formula & symmetry & case & functional & remark & electronic density of states near the Fermi level (within about 0.2 eV) [states/eV per atom] \\
\hline
SrCuGa2Al & I-4m2 & (100) surface, 6.3 Å film & DFT (PBEsol) & doubtful & 0.466 \\